DFT results

Formula	Symmetry	Functional	Long-wavelength index of refraction	High-frequency dielectric constant	589 nm refractive index	Optical absorption edge at 1 μm⁻¹ (direct transitions only) [eV]	Calculated E_onset − Eg [eV]	Optical absorption edge at 10 μm⁻¹ (direct transitions only) [eV]
cubic Cs₂NiCdH₆	Fm3̄m	r2SCAN shifted to the HSE06 gap	2.37	5.63	2.93	2.36	0.00	2.42